Calculated properties

With rev-vdW-DF2//r2SCAN+rVV10, we obtain for Mo(CO)6 adsorbed on a full inhibitor layer of ethanethiol (bound by EtSH → C2H5S* + ½ H2; 6.1 per nm²), less one molecule per cell, on clean tungsten (110) surface (surface cell area 1.48 nm²) (remark: not checked against measurements) an energy of molecular adsorption, with negative values meaning bound of -0.22 eV. Calculations on bis(ethylcyclopentadienyl)ruthenium adsorbed on a full inhibitor layer of acetic acid (bound by AcOH + OH* → C2H3O2* + H2O; 3.4 per nm²), less one molecule per cell, on amorphous SiO2 with 4.1 OH per 100 Å² of surface (surface cell area 1.45 nm²) with r2SCAN+rVV10 (remark: not checked against measurements; one patch of a glass that a learned potential made; the slab has a lower form) yield an energy of molecular adsorption, with negative values meaning bound of -0.76 eV. Calculations on tetrakis(dimethylamido)hafnium adsorbed on a full inhibitor layer of 1,3-dimethylimidazol-2-ylidene (bound by IMe → C5H7N2* + ½ H2; 3.8 per nm²) on clean ruthenium (0001) surface (surface cell area 1.57 nm²) with rev-vdW-DF2//r2SCAN+rVV10 (remark: not checked against measurements) yield an energy of molecular adsorption, with negative values meaning bound of -0.59 eV. With ωB97M-V//r2SCAN+rVV10, we obtain for H2 adsorbed on a full inhibitor layer of acetic acid (bound by AcOH + OH* → C2H3O2* + H2O; 5.4 per nm²) on amorphous Al2O3 with 7.2 OH per 100 Å² of surface (surface cell area 1.11 nm²) (remark: r2SCAN+rVV10 missed its lab check on layers' densities and losses; one patch of a glass that a learned potential made; the reference surface relaxed to a lower form; the slab has a lower form) an energy of molecular adsorption, with negative values meaning bound of -0.12 eV. Calculations on tetrakis(dimethylamido)zirconium adsorbed on a full inhibitor layer of butanethiol (bound by BuSH → C4H9S* + ½ H2; 5.6 per nm²), less one molecule per cell, on clean TiN(100) surface (surface cell area 1.78 nm²) with optB88-vdW//r2SCAN+rVV10 (remark: not checked against measurements; its electronic state is in doubt; the reference layer relaxed to a lower form) yield an energy of molecular adsorption, with negative values meaning bound of -0.84 eV. With optB88-vdW//r2SCAN+rVV10, we obtain for tris(dimethylamino)silane adsorbed on amorphous Si3N4 with 4.3 NH2 and 4.3 NH per nm² (1.16 nm² cell) (remark: not checked against measurements; one patch of a glass that a learned potential made; the reference surface relaxed to a lower form; the slab has a lower form) an energy of molecular adsorption, with negative values meaning bound of -1.00 eV. Calculations on tetrakis(tert-butoxo)hafnium adsorbed on a full inhibitor layer of (dimethylamino)trimethylsilane (bound by SiMe3(NMe2) + H* → SiC3H9* + C2H7N; 2.5 per nm²), less one molecule per cell, on amorphous HfO2 with 6.7 OH per 100 Å² of surface (surface cell area 1.19 nm²) with optB88-vdW//r2SCAN+rVV10 (remark: not checked against measurements; crowded by its periodic images; one patch of a glass that a learned potential made) yield an energy of molecular adsorption, with negative values meaning bound of -1.69 eV. With optB88-vdW//r2SCAN+rVV10, we obtain for MoO2Cl2 adsorbed on a full inhibitor layer of HCOOH (bound by HCOOH → CHO2* + ½ H2; 7.2 per nm²), less one molecule per cell, on bare Mo(110) (1.54 nm² cell) (remark: not checked against measurements) an energy of molecular adsorption, with negative values meaning bound of -1.92 eV. With rev-vdW-DF2//r2SCAN+rVV10, we obtain for (cyclopentadienyl)tris(dimethylamido)hafnium adsorbed on a full inhibitor layer of pyridine (bound by pyridine → C5H4N* + ½ H2; 4.7 per nm²), less one molecule per cell, on clean copper (111) surface (surface cell area 1.48 nm²) (remark: not checked against measurements) an energy of molecular adsorption, with negative values meaning bound of -0.73 eV. Calculations on bis(ethylcyclopentadienyl)ruthenium adsorbed on a full inhibitor layer of bis(dimethylamino)dimethylsilane (bound by SiMe2(NMe2)2 + H* → SiC4H12N* + C2H7N; 2.3 per nm²), less one molecule per cell, on hydroxylated m-ZrO2(-111) with 4.5 bridging OH/nm² (surface cell area 1.33 nm²) with ωB97M-V//r2SCAN+rVV10 (remark: not checked against measurements) yield an energy of molecular adsorption, with negative values meaning bound of -1.34 eV.